formula, space group, case, functional, remark, result
PdRuO4, Cmmm, (010) surface, RPBE, -, OH adsorption energy (RPBE) 1.17 eV
Cu7Ga8Se16, P-4, -, RPBE, relaxed again to a volume 10% larger than its try's, OH adsorption energy (RPBE) 0.35 eV
potarite (PdHg), P4/mmm, "(101) facet, slab: large", RPBE, -, OH adsorption energy (RPBE) 0.92 eV
Rh3As2Se4, Pbca, "(001) facet, slab: large", RPBE, -, OH adsorption energy (RPBE) 0.55 eV; OOH adsorption energy (RPBE) 3.68 eV; ΔE_OH* − ΔE_OOH* calculated with RPBE -3.12 eV
Pd19Tl5, Pmm2, -, RPBE, +0.70 eV on another face, OH adsorption energy (RPBE) 0.48 eV
PdPt4Ag5F2, P-3m1, (0001) surface, RPBE, -, OH adsorption energy (RPBE) 1.49 eV
Ba4Ru6O19, I23, "(100) surface, slab: large", RPBE, -, OH adsorption energy (RPBE) 0.19 eV; OOH adsorption energy (RPBE) 3.32 eV; ΔE_OH* − ΔE_OOH* calculated with RPBE -3.13 eV
Ag3As2O7, Pnma, "(011) facet, slab: large", RPBE, relaxed again to an a axis 21% longer than its try's, OH adsorption energy (RPBE) 1.48 eV; OOH adsorption energy (RPBE) 4.36 eV; ΔE_OH* − ΔE_OOH* calculated with RPBE -2.89 eV
Ni3Ga3Ge2, R3m, (0001) facet, RPBE, -, OH adsorption energy (RPBE) 0.12 eV; H2O adsorption energy (RPBE) -0.04 eV; ΔE_OH* − ΔE_H2O* calculated with RPBE 0.15 eV
CsAu4Sb12, Im-3, "(310) surface, slab: large", RPBE, -, OH adsorption energy (RPBE) 0.11 eV; OOH adsorption energy (RPBE) 3.44 eV; ΔE_OH* − ΔE_OOH* calculated with RPBE -3.33 eV
Ir24Zn24B, Pm, slab: large, RPBE, −0.71 eV on another face, OH adsorption energy (RPBE) 0.18 eV
Ag8In3O6, P-3, (0001) surface, RPBE, relaxed again to a volume 8% larger than its try's, OH adsorption energy (RPBE) 0.73 eV
In2Rh2O7, Fd-3m, "(111) surface, slab: large", RPBE, -, OH adsorption energy (RPBE) 0.66 eV; OOH adsorption energy (RPBE) 3.64 eV; ΔE_OH* − ΔE_OOH* calculated with RPBE -2.97 eV
TaPt10Cu4, I4/m, slab: large, RPBE, −0.94 eV on another face, OH adsorption energy (RPBE) 0.80 eV